Simulation summary

Mo adatom on Si-terminated tetragonal MoSi2(112) | rev-vdW-DF2 | net charge of the adsorbed species by Bader analysis 0.06 e | ΔWF on adsorption, 1.24 nm² per adsorbate -0.20 eV | largest harmonic frequency of the adsorbed species 210 cm⁻¹
Co(cyclo[C(CHCH3)CHCHCHCH]) adsorbed on Si-terminated CoSi2(111) | rev-vdW-DF2 | net charge of the adsorbed species by Bader analysis -0.45 e | ΔWF on adsorption, 1.12 nm² per adsorbate -1.04 eV | largest harmonic frequency of the adsorbed species 3148 cm⁻¹